Relaxed structures from a DFT study of In on Hf's site near the interface of amorphous HfO2 on amorphous InGaZnO4

They can include metastable forms and reference structures, such as a clean host or a free molecule. Learned potentials proposed many of the starting structures, and made any amorphous part.

A periodic cell (Ga20Hf39In21O160Zn20, net moment 1 μB), relaxed in r2SCAN:
260
Lattice="11 0 0 0 11 0 0 0 26.3517" pbc="T T T"
O 7.866 1.023 0.068
O 6.058 8.38 0.13
In 1.734 9.285 0.237
O 4.398 5.667 0.431
O 5.183 0.065 0.463
Ga 0.869 4.331 0.706
O 3.448 8.233 0.663
O 10.321 5.55 0.783
In 9.52 2.151 0.895
Zn 5.229 2.004 1
O 0.219 7.909 1.104
O 7.635 9.771 1.538
Zn 6.972 7.492 1.626
O 7.178 5.421 1.691
In 4.835 9.552 1.824
O 0.738 10.265 1.84
In 1.864 1.028 1.891
In 9.695 9.535 1.853
O 0.75 2.84 1.975
O 1.829 5.371 1.967
Zn 7.267 0.59 2.075
O 3.642 2.141 2.179
Ga 9.005 5.503 2.191
In 3.656 6.57 2.198
O 8.79 7.446 2.296
O 6.617 2.421 2.351
Ga 0.679 6.782 2.5
O 9.223 3.659 2.636
O 9.254 0.857 2.653
O 5.352 7.74 2.801
O 3.193 10.444 2.818
Zn 2.946 3.756 2.901
Zn 6.201 4.207 2.94
O 2.01 7.836 3.129
O 5.834 10.857 3.391
O 4.494 4.872 3.463
O 10.459 5.922 3.606
Ga 1.614 9.62 3.582
Zn 4.218 0.935 3.707
In 0.092 3.835 3.785
Zn 8.146 2.448 3.853
O 10.328 9.281 3.921
O 1.213 0.619 4.082
O 7.645 6 4.545
In 9.11 7.597 4.516
In 10.18 0.371 4.595
O 1.98 4.006 4.575
In 5.772 7.203 4.783
Ga 6.825 10.392 4.844
O 6.756 3.29 5.011
O 3.657 6.815 4.96
O 7.287 8.666 4.978
O 8.155 0.694 5.224
O 10.181 2.641 5.197
O 3.724 1.747 5.378
O 2.056 9.441 5.436
In 3.629 4.806 5.564
Ga 7.249 4.817 5.902
In 2.005 0.638 6.09
Zn 5.413 2.171 6.064
Ga 2.981 8.013 6.131
O 5.949 0.106 6.317
O 5.62 5.601 6.33
O 9.91 7.519 6.467
O 10.951 10.757 6.493
O 4.748 8.479 6.698
Zn 0.371 8.81 6.779
Ga 10.616 3.071 6.945
Ga 7.723 0.994 7.087
O 0.056 4.784 7.429
O 8.323 4.9 7.399
O 1.803 7.442 7.404
Ga 4.857 10.152 7.466
O 0.985 1.942 7.605
O 3.252 4.497 7.583
Ga 9.741 6.114 7.599
O 6.453 2.27 7.693
Zn 5.54 6.974 7.731
O 3.12 10.732 7.699
O 9.177 2.182 7.767
O 8.447 10.601 8.049
Zn 1.721 5.622 8.11
In 10.382 0.406 8.446
O 7.184 7.291 8.672
O 0.567 9.548 8.825
In 7.786 3.477 8.939
O 5.737 10.43 9.026
Zn 2.001 2.297 9.172
O 4.486 6.448 9.246
Ga 4.184 4.542 9.264
O 10.228 6.686 9.338
In 7.542 9.212 9.263
Ga 2.348 10.011 9.254
Zn 5.488 1.404 9.445
O 3.918 2.687 9.551
O 6.079 4.491 10.013
O 3.623 8.911 9.968
O 2.38 5.4 10.115
Ga 10.867 8.352 10.072
O 2.125 0.486 10.275
O 7.158 1.97 10.287
O 10.081 0.953 10.408
In 6.314 6.612 10.545
Ga 3.129 7.151 10.528
O 8.968 3.984 10.63
O 9.25 9.067 10.601
Ga 9.592 5.708 10.801
O 1.33 2.774 10.959
O 1.374 7.918 11.051
O 6.454 8.786 11.078
Ga 4.886 9.847 11.089
O 5.035 0.668 11.29
In 8.309 0.669 11.375
Zn 0.63 0.65 11.572
In 3.378 1.847 11.569
O 8.152 6.482 11.61
Zn 6.801 3.379 11.72
Ga 1.672 4.435 11.66
O 10.97 5.236 11.916
O 4.523 6.75 11.859
O 3.45 3.917 12.176
In 9.864 3.258 12.512
O 0.274 9.966 12.538
In 8.568 8.471 12.564
O 4.174 9.399 12.75
O 7.952 2.186 12.895
Ga 4.454 5.231 12.864
Ga 1.04 8.338 12.944
O 8.042 10.519 13.033
O 10.81 1.582 13.237
O 6.17 4.544 13.167
O 2.687 1.01 13.333
O 1.959 6.702 13.427
O 10.365 7.523 13.367
Zn 5.485 8.258 13.445
O 1.107 3.933 13.619
Zn 7.681 5.83 13.778
O 7.184 7.66 13.843
O 9.3 4.686 13.964
Zn 10.348 10.719 13.994
Hf 0.161 5.755 14.165
Zn 3.283 10.317 14.156
Hf 1.508 2.154 14.474
Hf 7.478 0.981 14.639
O 4.184 5.535 14.675
O 1.845 8.871 14.723
O 5.745 2.278 15.078
Hf 2.961 7.155 15.236
O 4.693 8.222 15.283
Hf 5.532 4.245 15.43
O 9.022 10.889 15.408
O 0.703 0.273 15.493
O 8.533 2.347 15.721
O 6.124 10.847 15.715
O 3.024 2.692 15.809
O 7.103 5.357 15.818
O 1.626 5.685 15.807
O 10.166 6.078 15.948
O 0.36 2.683 16.06
O 3.398 10.737 16.06
In 9.012 4.348 16.184
Hf 4.572 1.275 16.508
Hf 10.062 1.203 16.588
Hf 5.815 9.059 16.726
Hf 1.326 9.735 16.71
O 7.534 8.168 16.869
O 2.425 7.869 17.124
O 10.83 8.291 17.128
O 5.239 4.22 17.353
Hf 0.584 6.403 17.421
Hf 1.805 3.342 17.497
O 10.936 4.335 17.668
O 5.095 7.412 17.881
O 10.486 10.632 17.855
O 5.883 1.459 18.041
O 8.248 4.616 18.137
Hf 6.738 6.107 18.102
Hf 9.052 8.815 18.074
O 9.379 2.009 18.329
O 3.485 2.205 18.252
O 2.263 10.268 18.358
O 2.146 5.157 18.549
O 5.12 9.916 18.521
O 7.994 10.451 18.603
O 1.067 2.022 18.77
Hf 3.561 8.49 18.983
Hf 5.217 3.189 19.147
O 8.122 7.225 19.115
Hf 9.834 3.843 19.275
O 10.604 6.119 19.308
Hf 6.317 0.235 19.74
Hf 9.65 0.478 19.655
Hf 2.568 0.844 19.678
O 5.832 5.28 19.676
O 1.686 7.777 19.677
O 9.993 8.846 19.973
O 6.863 2.484 20.145
Hf 1.407 5.76 20.349
O 4.576 1.264 20.383
O 0.475 0.17 20.631
O 4.282 7.583 20.639
O 2.989 9.91 20.623
O 0.446 4.045 20.739
O 8.685 4.881 20.68
O 9.626 2.28 20.812
O 4.158 3.803 20.779
Hf 9.312 6.873 20.808
O 8.107 0.186 20.964
Hf 0.844 9.121 21.02
O 2.285 1.966 21.416
O 5.983 9.909 21.44
Hf 4.704 5.685 21.54
Hf 7.578 3.455 21.711
O 0.205 7.056 21.733
Hf 0.387 2.257 21.849
O 7.879 7.838 21.839
O 2.584 5.915 21.963
Hf 4.193 9.2 22.233
Hf 4.137 2.307 22.314
O 6.551 5.149 22.268
Hf 7.883 9.79 22.414
O 2.097 8.682 22.612
O 10.032 9.521 22.582
O 4.031 0.197 22.839
O 9.052 5.646 22.761
O 6.19 2.386 22.863
O 5.112 7.337 23.063
O 4.179 4.259 23.199
O 8.7 2.939 23.331
O 0.597 0.79 23.444
Hf 1.565 6.934 23.417
O 0.412 3.367 23.523
Hf 7.202 6.711 23.487
O 8.509 0.112 24.032
O 7.218 8.74 24.121
O 3.278 2.1 24.308
Hf 9.709 4.383 24.432
Hf 10.394 10.401 24.361
O 3.992 9.225 24.498
O 6.118 0.297 24.568
Hf 7.293 1.991 24.61
O 0.136 5.989 24.568
O 2.983 6.303 24.689
Hf 4.122 0.204 24.86
O 5.934 5.835 24.896
O 0.618 8.606 24.883
Hf 1.204 2.022 24.987
O 8.574 6.277 25.045
Hf 3.978 4.322 25.156
Hf 4.605 7.389 25.316
O 5.575 3.05 25.726
O 8.251 3.576 25.71
Hf 10.183 7.263 25.819
Hf 7.259 10.002 25.793
O 10.79 0.779 25.928
O 10.755 3.297 25.913
O 9.287 9.202 25.893
O 2.247 3.671 25.997
O 2.378 0.345 26.101
Zn 6.779 4.757 26.279

A periodic cell (Ga20Hf39In21O160Zn20, charge +1), relaxed in r2SCAN:
260
Lattice="11 0 0 0 11 0 0 0 26.3517" pbc="T T T"
O 7.872 1.008 0.09
O 6.065 8.38 0.114
In 1.73 9.294 0.232
O 4.402 5.696 0.434
O 5.187 0.082 0.469
Ga 0.893 4.334 0.712
O 3.448 8.248 0.665
In 9.538 2.167 0.886
O 10.387 5.585 0.883
Zn 5.226 2.028 0.994
O 0.21 7.953 1.122
Zn 6.986 7.498 1.607
O 7.612 9.77 1.557
O 7.185 5.417 1.702
In 4.835 9.559 1.815
O 0.759 10.286 1.849
In 1.884 1.04 1.897
In 9.709 9.564 1.85
Zn 7.258 0.599 2.043
O 0.764 2.846 1.987
O 1.858 5.368 1.982
O 3.661 2.152 2.193
Ga 9.009 5.506 2.228
In 3.653 6.592 2.212
O 6.64 2.42 2.347
O 8.786 7.456 2.297
Ga 0.665 6.768 2.476
O 9.247 0.839 2.632
O 9.227 3.655 2.642
O 5.367 7.751 2.789
O 3.212 10.447 2.841
Zn 2.951 3.768 2.905
Zn 6.205 4.207 2.937
O 1.995 7.831 3.127
O 5.865 10.887 3.377
O 4.508 4.877 3.468
O 10.457 5.935 3.634
Ga 1.621 9.619 3.576
Zn 4.229 0.941 3.713
In 0.103 3.846 3.79
Zn 8.16 2.456 3.87
O 10.32 9.296 3.92
O 1.216 0.632 4.086
O 7.653 6.007 4.538
In 9.117 7.612 4.522
In 10.185 0.378 4.589
O 1.99 4.007 4.588
In 5.781 7.212 4.772
Ga 6.834 10.403 4.843
O 3.667 6.832 4.948
O 6.756 3.297 5.015
O 7.289 8.676 4.98
O 8.159 0.708 5.223
O 10.174 2.652 5.193
O 3.729 1.746 5.382
O 2.049 9.449 5.436
In 3.638 4.822 5.558
Ga 7.251 4.831 5.897
In 2.003 0.649 6.085
Zn 5.413 2.183 6.062
Ga 2.981 8.023 6.123
O 5.958 0.108 6.323
O 5.624 5.617 6.328
O 9.903 7.537 6.478
O 10.945 10.767 6.492
O 4.741 8.492 6.705
Zn 0.372 8.822 6.771
Ga 10.608 3.083 6.94
Ga 7.718 1.002 7.085
O 0.049 4.793 7.434
O 8.317 4.912 7.4
O 1.805 7.454 7.401
Ga 4.851 10.164 7.467
O 0.976 1.953 7.602
O 3.257 4.513 7.579
Ga 9.736 6.126 7.6
O 6.437 2.27 7.705
Zn 5.534 6.988 7.727
O 3.118 10.755 7.702
O 9.165 2.196 7.763
Zn 1.718 5.632 8.091
O 8.435 10.618 8.065
In 10.377 0.42 8.439
O 7.177 7.3 8.675
O 0.557 9.562 8.825
In 7.783 3.49 8.935
O 5.719 10.436 9.047
Zn 1.994 2.312 9.162
Ga 2.332 10.032 9.247
Ga 4.183 4.558 9.253
O 4.483 6.467 9.255
O 10.209 6.7 9.345
In 7.545 9.215 9.265
Zn 5.482 1.433 9.432
O 3.909 2.703 9.552
O 6.069 4.501 10
O 3.603 8.928 9.966
O 2.372 5.42 10.106
Ga 10.857 8.363 10.066
O 2.121 0.503 10.279
O 7.147 1.979 10.285
O 10.076 0.976 10.402
In 6.306 6.615 10.539
Ga 3.114 7.169 10.519
O 8.946 3.999 10.639
O 9.244 9.085 10.611
Ga 9.576 5.721 10.807
O 1.318 2.791 10.952
Ga 4.89 9.873 11.028
O 1.361 7.932 11.051
O 6.436 8.787 11.086
O 5.022 0.695 11.274
In 8.307 0.674 11.365
Zn 0.622 0.679 11.564
In 3.361 1.875 11.565
Ga 1.656 4.458 11.639
O 8.136 6.499 11.62
Zn 6.798 3.384 11.715
O 10.963 5.253 11.914
O 4.512 6.795 11.876
O 3.421 3.944 12.176
In 9.857 3.265 12.51
O 0.278 9.991 12.533
In 8.565 8.482 12.574
O 4.202 9.484 12.739
O 7.954 2.187 12.886
Ga 4.434 5.255 12.855
Ga 1.028 8.354 12.94
O 8.004 10.522 13.015
O 6.141 4.545 13.14
O 10.817 1.598 13.242
O 2.691 1.046 13.345
O 1.952 6.725 13.423
O 10.357 7.547 13.375
Zn 5.48 8.29 13.393
O 1.081 3.943 13.633
Zn 7.627 5.84 13.752
O 9.275 4.715 13.933
O 7.162 7.686 13.852
Zn 10.361 10.736 13.989
Hf 0.156 5.768 14.162
Zn 3.271 10.341 14.161
Hf 1.513 2.178 14.489
Hf 7.47 0.965 14.62
O 4.164 5.544 14.666
O 1.843 8.9 14.713
O 5.743 2.256 15.065
Hf 2.96 7.171 15.223
O 4.705 8.24 15.238
Hf 5.48 4.222 15.425
O 9.026 10.87 15.38
O 0.712 0.315 15.491
O 8.542 2.328 15.686
O 6.133 10.828 15.731
O 3.041 2.707 15.817
O 7.049 5.348 15.762
O 1.632 5.703 15.789
O 10.176 6.044 15.953
O 0.363 2.704 16.11
In 8.952 4.352 16.101
O 3.386 10.754 16.061
Hf 4.595 1.258 16.518
Hf 10.048 1.183 16.578
Hf 5.841 9.021 16.727
Hf 1.316 9.74 16.719
O 7.527 8.064 16.912
O 2.415 7.872 17.112
O 10.828 8.273 17.123
O 5.235 4.167 17.347
Hf 0.61 6.406 17.413
Hf 1.859 3.323 17.534
O 10.989 4.317 17.692
O 5.069 7.39 17.841
O 10.513 10.612 17.825
O 8.247 4.575 18.038
O 5.905 1.427 18.06
Hf 6.766 6.081 18.093
Hf 9.058 8.741 18.121
O 9.354 1.944 18.314
O 3.511 2.166 18.262
O 2.278 10.242 18.357
O 5.139 9.88 18.516
O 2.174 5.148 18.552
O 7.999 10.387 18.584
O 1.091 1.997 18.777
Hf 3.552 8.475 18.984
Hf 5.246 3.174 19.17
Hf 9.804 3.755 19.249
O 8.121 7.163 19.166
O 10.602 6.103 19.273
Hf 9.681 0.408 19.654
Hf 2.584 0.809 19.7
O 5.835 5.264 19.659
O 1.678 7.748 19.678
Hf 6.337 0.205 19.757
O 9.992 8.857 19.975
O 6.878 2.478 20.181
O 4.594 1.24 20.393
Hf 1.406 5.731 20.355
O 0.512 0.127 20.623
O 8.674 4.771 20.557
O 4.285 7.564 20.633
O 3.008 9.883 20.62
O 0.427 4.025 20.719
O 9.677 2.2 20.775
O 4.162 3.792 20.778
O 8.123 0.139 20.944
Hf 9.268 6.69 20.884
Hf 0.81 9.086 21.032
O 2.293 1.953 21.415
O 5.995 9.881 21.449
Hf 4.699 5.684 21.546
Hf 7.592 3.504 21.735
O 0.173 6.989 21.733
Hf 0.394 2.243 21.851
O 7.907 7.794 21.854
O 2.569 5.899 21.971
Hf 4.194 9.183 22.243
Hf 4.146 2.303 22.317
O 6.531 5.167 22.264
Hf 7.914 9.746 22.403
O 2.087 8.647 22.606
O 10.063 9.519 22.582
O 4.043 0.189 22.838
O 6.187 2.399 22.888
O 8.967 5.615 22.874
O 5.101 7.343 23.08
O 4.171 4.26 23.195
O 8.728 2.868 23.293
Hf 1.542 6.915 23.432
O 0.602 0.8 23.451
O 0.418 3.385 23.515
Hf 7.257 6.685 23.544
O 8.509 0.085 24.037
O 7.259 8.723 24.122
O 3.28 2.096 24.299
Hf 9.702 4.398 24.361
Hf 10.409 10.403 24.372
O 3.974 9.232 24.505
O 6.12 0.282 24.572
Hf 7.307 1.974 24.583
O 0.104 6.004 24.604
O 2.967 6.305 24.697
Hf 4.121 0.211 24.864
O 5.895 5.8 24.88
O 0.605 8.618 24.888
Hf 1.205 2.047 24.991
Hf 4.013 4.32 25.157
O 8.488 6.313 25.269
Hf 4.588 7.392 25.306
O 5.587 3.049 25.728
O 8.256 3.563 25.654
Hf 7.271 9.993 25.776
O 10.79 0.802 25.926
O 10.765 3.333 25.923
Hf 10.156 7.255 25.867
O 9.296 9.237 25.932
O 2.277 3.669 26.008
O 2.38 0.359 26.107
Zn 6.865 4.811 26.251

A periodic cell (Ga20Hf39In21O160Zn20, net moment 1 μB), relaxed in r2SCAN:
260
Lattice="11 0 0 0 11 0 0 0 26.3517" pbc="T T T"
O 7.887 1.01 0.065
O 6.058 8.373 0.102
In 1.729 9.289 0.233
O 4.386 5.687 0.431
O 5.178 0.073 0.47
Ga 0.891 4.317 0.713
O 3.445 8.244 0.667
In 9.542 2.145 0.885
O 10.388 5.572 0.879
Zn 5.233 2.009 1.002
O 0.216 7.941 1.12
O 7.627 9.755 1.536
Zn 6.984 7.489 1.599
O 7.185 5.414 1.696
In 4.84 9.554 1.821
O 0.748 10.278 1.846
In 1.886 1.028 1.901
In 9.7 9.549 1.854
O 0.76 2.831 1.986
O 1.85 5.352 1.987
Zn 7.269 0.584 2.06
O 3.658 2.143 2.199
Ga 9.004 5.501 2.226
In 3.645 6.586 2.198
O 8.794 7.444 2.306
O 6.622 2.415 2.361
Ga 0.66 6.756 2.478
O 9.259 0.842 2.636
O 9.227 3.651 2.64
O 5.362 7.739 2.784
O 3.2 10.434 2.837
Zn 2.952 3.759 2.911
Zn 6.185 4.207 2.909
O 1.988 7.819 3.134
O 5.844 10.856 3.394
O 4.5 4.885 3.471
O 10.46 5.922 3.641
Ga 1.606 9.609 3.576
Zn 4.226 0.926 3.716
Zn 8.131 2.457 3.845
In 0.102 3.838 3.785
O 10.331 9.296 3.926
O 1.215 0.633 4.085
O 7.654 6.007 4.542
In 9.119 7.609 4.516
In 10.182 0.389 4.584
O 1.988 4.001 4.593
In 5.783 7.208 4.762
Ga 6.831 10.399 4.849
O 6.759 3.295 5.026
O 3.668 6.84 4.963
O 7.29 8.672 4.991
O 8.157 0.71 5.222
O 10.185 2.654 5.201
O 3.728 1.742 5.384
O 2.038 9.449 5.439
In 3.635 4.828 5.556
Ga 7.25 4.83 5.897
In 1.996 0.658 6.083
Zn 5.411 2.19 6.059
Ga 2.981 8.034 6.133
O 5.96 0.122 6.325
O 5.624 5.621 6.33
O 9.908 7.546 6.474
O 10.942 10.784 6.493
O 4.738 8.514 6.706
Zn 0.372 8.838 6.764
Ga 10.613 3.095 6.942
Ga 7.716 1.021 7.08
O 0.049 4.806 7.439
O 8.315 4.93 7.403
O 1.803 7.469 7.412
Ga 4.847 10.185 7.468
O 0.976 1.966 7.612
O 3.25 4.518 7.575
Ga 9.736 6.139 7.598
O 6.441 2.291 7.701
Zn 5.54 7.007 7.714
O 3.11 10.768 7.702
O 9.166 2.213 7.767
Zn 1.719 5.646 8.091
O 8.436 10.64 8.066
In 10.376 0.439 8.442
O 7.173 7.328 8.674
O 0.558 9.586 8.827
In 7.778 3.506 8.934
O 5.716 10.462 9.039
Zn 1.996 2.334 9.168
Ga 4.187 4.58 9.242
O 4.471 6.489 9.23
O 10.203 6.716 9.343
In 7.528 9.247 9.265
Ga 2.335 10.053 9.255
Zn 5.476 1.441 9.44
O 3.906 2.731 9.561
O 6.067 4.529 9.994
O 3.605 8.951 9.976
O 2.367 5.436 10.103
Ga 10.85 8.382 10.058
O 2.125 0.529 10.283
O 7.144 2.005 10.288
O 10.07 0.991 10.409
In 6.292 6.65 10.532
Ga 3.111 7.188 10.509
O 8.947 4.016 10.642
O 9.24 9.103 10.609
Ga 9.57 5.74 10.806
O 1.3 2.812 10.958
O 1.354 7.952 11.041
O 6.438 8.822 11.084
Ga 4.874 9.892 11.081
O 5.023 0.713 11.296
In 8.296 0.696 11.363
Zn 0.622 0.721 11.567
In 3.37 1.898 11.567
Ga 1.648 4.481 11.633
O 8.125 6.515 11.613
Zn 6.795 3.4 11.712
O 4.503 6.792 11.845
O 10.958 5.277 11.918
O 3.397 3.959 12.2
In 9.857 3.291 12.517
O 0.302 10.033 12.54
In 8.551 8.5 12.565
Ga 4.428 5.274 12.844
O 4.16 9.458 12.756
O 7.959 2.207 12.891
Ga 1.028 8.386 12.928
O 8.014 10.546 13.023
O 6.126 4.548 13.141
O 10.821 1.633 13.271
O 2.692 1.108 13.362
O 1.942 6.76 13.413
O 10.354 7.581 13.372
Zn 5.481 8.331 13.449
O 1.058 3.973 13.658
Zn 7.598 5.858 13.731
O 9.258 4.754 13.929
O 7.167 7.703 13.852
Zn 10.367 10.769 13.986
Hf 0.151 5.804 14.167
Zn 3.278 10.385 14.159
Hf 1.519 2.216 14.513
Hf 7.483 0.978 14.622
O 4.158 5.576 14.654
O 1.832 8.941 14.72
O 5.756 2.266 15.07
Hf 2.964 7.216 15.203
O 4.699 8.268 15.293
Hf 5.438 4.227 15.428
O 9.047 10.889 15.387
O 0.735 0.403 15.525
O 8.562 2.346 15.679
O 6.154 10.836 15.743
O 3.064 2.741 15.832
O 7.004 5.36 15.767
O 1.638 5.751 15.778
O 10.189 6.047 15.975
In 8.911 4.386 16.072
O 3.388 10.791 16.062
O 0.36 2.795 16.178
Hf 4.641 1.257 16.539
Hf 10.055 1.206 16.589
Hf 1.337 9.779 16.714
Hf 5.857 9.025 16.752
O 7.547 8.068 16.892
O 2.429 7.886 17.106
O 10.853 8.295 17.108
O 5.217 4.147 17.352
Hf 0.659 6.456 17.408
Hf 1.935 3.308 17.575
O 0.026 4.292 17.68
O 10.516 10.62 17.82
O 5.102 7.388 17.874
O 8.254 4.554 18.02
O 5.954 1.433 18.071
Hf 6.755 6.072 18.091
Hf 9.065 8.735 18.1
O 9.351 1.942 18.323
O 3.545 2.139 18.274
O 2.287 10.232 18.361
O 5.134 9.895 18.52
O 2.203 5.137 18.551
O 8.009 10.37 18.584
O 1.122 1.973 18.776
Hf 3.567 8.463 18.991
O 8.133 7.149 19.143
Hf 5.28 3.163 19.188
O 10.612 6.005 19.209
Hf 9.782 3.744 19.266
O 1.667 7.716 19.643
Hf 9.686 0.402 19.653
Hf 2.606 0.79 19.71
O 5.847 5.246 19.657
Hf 6.346 0.198 19.763
O 10.002 8.794 19.958
O 6.907 2.485 20.206
O 4.617 1.233 20.404
Hf 1.412 5.707 20.356
O 8.664 4.768 20.542
O 0.512 0.099 20.616
O 4.278 7.545 20.637
O 3.014 9.862 20.619
O 0.437 4.001 20.708
O 9.691 2.189 20.773
O 4.169 3.78 20.782
O 8.136 0.119 20.941
Hf 9.262 6.687 20.86
Hf 0.809 9.062 21.021
O 2.302 1.934 21.417
O 6.005 9.862 21.45
Hf 4.692 5.675 21.558
O 0.171 6.949 21.701
Hf 7.598 3.52 21.771
Hf 0.405 2.226 21.857
O 7.92 7.77 21.852
O 2.566 5.878 21.969
Hf 4.156 2.293 22.331
O 6.52 5.167 22.264
Hf 4.198 9.174 22.253
Hf 7.916 9.726 22.404
O 2.082 8.623 22.59
O 10.082 9.491 22.563
O 4.051 0.175 22.841
O 6.192 2.399 22.892
O 8.948 5.564 22.868
O 5.097 7.339 23.081
O 4.167 4.248 23.205
O 8.744 2.837 23.299
O 0.612 0.783 23.443
Hf 1.543 6.898 23.434
O 0.429 3.371 23.512
Hf 7.259 6.668 23.556
O 8.523 0.06 24.016
O 7.269 8.706 24.117
O 3.284 2.079 24.302
Hf 9.702 4.385 24.362
Hf 10.416 10.382 24.361
O 3.964 9.22 24.504
O 6.131 0.263 24.571
Hf 7.319 1.955 24.593
O 0.101 5.99 24.592
O 2.961 6.298 24.69
Hf 4.131 0.196 24.869
O 5.903 5.792 24.882
O 0.619 8.597 24.881
Hf 1.211 2.027 24.992
Hf 4.017 4.31 25.17
O 8.498 6.31 25.265
Hf 4.591 7.379 25.312
O 8.254 3.564 25.645
O 5.585 3.034 25.733
Hf 7.284 9.98 25.786
O 10.797 0.776 25.911
O 10.766 3.31 25.922
Hf 10.163 7.245 25.864
O 9.31 9.22 25.911
O 2.275 3.656 26.007
O 2.383 0.35 26.107
Zn 6.864 4.797 26.252
